With r²SCAN+rVV10, we obtain for a surface Mo atom (bonded to H and 10 Mo, and to Si of the adsorbate; 0.1 Å above the adsorbate-free surface's top heavy atom; one of 3 alike) beside the adsorbed product of the step SiH3* → SiH2* + H* (earlier: SiH4 dissociates at its bond to H) on bare Mo(110) (coverage 0.89 per nm²) (remark: the product may have lower forms) a bond length d(Mo-H) of 1.98 angstrom, a shortest Mo–Mo bond length of 2.71 angstrom, a length of the longest molybdenum–molybdenum bond of 3.22 angstrom and a d(Mo–Si_ads) of 2.47 angstrom.